Computed values

## m-zirconia, C–Y complex (C_O–Y_Zr), charge 0, spin 1/2, on the O site with 3 Zr at a mean 2.09 Å, about C1 symmetry, nucleus: Zr with 7 O at 2.07 to 2.26 Å, 3.12 Å from the atom with the most spin
PBEsol on HSE06 geometries results
quadrupolar coupling constant of ⁹¹Zr: -40.5 MHz
Voronoi spin population of the atom: 0.012 electrons

## HfZrO4 (Pc), Al on Zr's site next to La on Zr's site, polar orthorhombic phase, Hf and Zr in alternate (001) planes, charge -1, spin 1/2, about C1 symmetry, nucleus: Zr with 7 O at 2.06 to 2.22 Å, 2.15 Å from the atom with the most spin
DD-PBE0 on HSE06 geometries results
remark: this charge is never the stable one
quadrupolar coupling constant of ⁹¹Zr: -15.1 MHz
Voronoi spin population of the atom: -0.008 electrons